Computed values

According to DFT (PBEsol), the point defect Hf_{Nb} (8-fold site) in triclinic TaNb₆Ru₇ (P-1) (1 out of 12) has a substitution energy of -0.88 eV. At the DFT (PBEsol) level, the point defect Mg_{Bi} in rhombohedral SrPd₂Bi (R-3m) (1 out of 8) shows a substitution energy of 0.11 eV. According to DFT (PBEsol), the point defect Cu_{Ni} in rhombohedral Ba₃CaNi (R-3m) (1 out of 7) has a substitution energy of 0.05 eV. According to hybrid DFT (HSE06), the point defect Na_{Pt} in half-Heusler TiPtGe (F-43m) (1 out of 8) (remark: doubtful: it includes the strain energy of another functional's geometry) has a substitution energy of 7.49 eV.